Simulation summary

tetragonal Bi16Au12YLa11 (P-4, tetragonal) by HSEsol => computed bandgap energy 0.76 eV
LiBaSb (P63/mmc), Sb vacancy by the study of a defect in HSE06 (in r²SCAN+rVV10's lattice) => depth of the deepest Sb vacancy level from the nearest band edge (HSE06) 0.40 eV
(100) triclinic CdKGeAs2 surface (P-1, triclinic) by r2SCAN => γ_surf 0.27 J m⁻²
LiNbF6 (R-3) by r²SCAN+rVV10 => mass per unit volume 3.59 g/cm3, formation energy with respect to competing phases -81 meV per atom, crystal binding energy relative to isolated atoms 5.12 eV/atom